First-principles data

Compound  Space group  Functional  Result
PbCdF6  #148  r2SCAN meta-GGA  rigidity modulus 14 GPa; Young's modulus 33 GPa
PaN  Fm-3m  DFT (PBEsol)  computed bandgap energy 0.00 eV
S4N2  #102  HSE06 hybrid DFT  computed min. direct gap 2.43 eV
rock salt CaPo  -  r2SCAN+rVV10  B_0 37 GPa